| crystal | symmetry | system | theory | remark | result |
|---|---|---|---|---|---|
| HfGeTi₂O₈ | Pmm2 | under +0.75% shear between [010] and [001] | PET-OMAD-S+D3(BJ) (machine-learned potential) | doubtful: it relaxed to a cell whose proportions differ from the given one's by over 8% | strain-induced change in total energy -14.88 meV/atom; τ_shear -1.956 GPa |
| ordered HfS₀.₅Se₁.₅ | P3m1 | under biaxial strain of -1% in the (0001) plane | PBE+D3(BJ) | - | strain-induced change in total energy 2.220 meV/atom; mean in-plane stress σ_∥ (positive = tensile) -1.528 GPa |
| Fe3Ni4Hg | Pmmm | -0.8% biaxial strain in the (001) plane | PBE | - | volume per atom 12 Å³ per atom |
| AlBAs2 | Amm2 | - | PBE+D3(BJ) | - | volume per atom 20 Å³ per atom |